Calculated properties

Sn5Ge5Si6 [P3m1, trigonal], In substituting for Ge (site 5 of 5), 1 of 15 replaced by PBEsol -> substitution energy E_sub 0.23 eV
HfRh4Zn2Si [P4/mmm, tetragonal], Al substituting for Si, 1 of 4 replaced by MACE-MPA-0 (machine-learned potential) -> substitution energy E_sub -0.58 eV